According to HSE06 hybrid DFT, Bi substituting for Pd in Pd3In7 [Im-3m] (1 in 12) has a density of states within about 0.4 eV of the Fermi energy of 0.247 states/eV per atom. At the LAK level, a Zr_Al center in theta-Al2Cu [I4/mcm] (x_Zr = 25%) shows a density of states within about 0.4 eV of the Fermi energy of 0.445 states/eV per atom. At the r2SCAN meta-GGA level, FeCoSi [Pnma] shows a density of states within about 0.4 eV of the Fermi energy of 0.709 states/eV per atom, a spin polarization ratio near the Fermi energy of -49.38 % and a maximum local spin moment of 2.295 Bohr magnetons. At the HISS level, SrPt2Zn4 [P42/mnm] shows a density of states within about 0.4 eV of the Fermi energy of 0.220 states/eV per atom. At the DFT (PBEsol) level, L12 VRh3 shows a density of states within about 0.4 eV of the Fermi energy of 0.732 states/eV per atom. According to r2SCAN meta-GGA, a Cd_Au center in CaPdAuAg [I-4m2] (site fraction 1/8) has a density of states within about 0.4 eV of the Fermi energy of 0.284 states/eV per atom. According to HSE06+D3(BJ), Ta2CSe2 [C2/m] has a density of states within about 0.4 eV of the Fermi energy of 0.177 states/eV per atom. At the SG4 level, Hf10Pd5Pt [Cm] (far pair) shows a density of states within about 0.4 eV of the Fermi energy of 0.767 states/eV per atom. At the r2SCAN meta-GGA level, a V_Cu^0 center (site 3 of 3) in La2Cu4Zn3In [P-4m2] (supercell size: 30 atoms) shows a density of states within about 0.4 eV of the Fermi energy of 0.635 states/eV per atom. According to DFT (PBEsol), a P_i^0 center in La8AsP3Te4 [R-3m] (supercell size: 32 atoms) has a density of states within about 0.4 eV of the Fermi energy of 0.401 states/eV per atom. At the mTASK level, BaMgCuAs2 [I-4m2] shows a density of states within about 0.4 eV of the Fermi energy of 0.457 states/eV per atom. According to WC, Ta2NiAl3 [R-3m] has a density of states within about 0.4 eV of the Fermi energy of 0.568 states/eV per atom. At the r2SCAN meta-GGA level, CdTaCu4 [F-43m] shows a density of states within about 0.4 eV of the Fermi energy of 0.668 states/eV per atom. At the TM level, Zr2TiMo3N6 [P312] shows a density of states within about 0.4 eV of the Fermi energy of 0.348 states/eV per atom. At the r²SCAN+rVV10 level, Rh substituting for Co (site 2 of 3) in La2Co5B4 [Fmmm] (1 in 15) shows a density of states within about 0.4 eV of the Fermi energy of 0.420 states/eV per atom. At the DFT (PBEsol) level, a Nb_Ir center in Sr3CoIrO6 [R-3c] (site fraction 1/4) shows a density of states within about 0.4 eV of the Fermi energy of 0.392 states/eV per atom, a spin polarization ratio near the Fermi energy of -72.69 %, a cell spin magnetic moment of 14 Bohr magnetons and a maximum local spin moment of 2.583 Bohr magnetons. According to rev-vdW-DF2, a V_Te^0 center (site 4 of 4) in W2TiMoTe8 [P-6m2] (supercell size: 36 atoms) has a density of states within about 0.4 eV of the Fermi energy of 0.152 states/eV per atom. According to HSEsol, Ti3Nb2Ge3 [P6_3/mcm] has a density of states within about 0.4 eV of the Fermi energy of 0.512 states/eV per atom. At the r²SCAN+SOC level, ZnSn2 [Fm-3m] (remark: doubtful) shows a density of states within about 0.4 eV of the Fermi energy of 0.300 states/eV per atom. At the DFT-LDA level, Pd3In [Pm-3m] shows a density of states within about 0.4 eV of the Fermi energy of 0.783 states/eV per atom. At the MS-PBEl level, a Si_Au^0 center (next to 3 Au) in Ba2Au3Si [Pmm2] (supercell size: 24 atoms) shows a density of states within about 0.4 eV of the Fermi energy of 0.532 states/eV per atom. At the HSE06 hybrid DFT level, a Sc_Ta center (site 3 of 3) in Ta5W3 [P4/mmm] (site fraction 1/20) shows a density of states within about 0.4 eV of the Fermi energy of 0.790 states/eV per atom. At the MS0 level, an Ag_In center (6-fold site) in SrIn5 [F-43m] (site fraction 1/20) (remark: doubtful) shows a density of states within about 0.4 eV of the Fermi energy of 0.462 states/eV per atom. According to DFT (PBEsol), a Zn_As center in Zr4C2SbAs [P-6m2] (site fraction 1/4) has a density of states within about 0.4 eV of the Fermi energy of 0.492 states/eV per atom.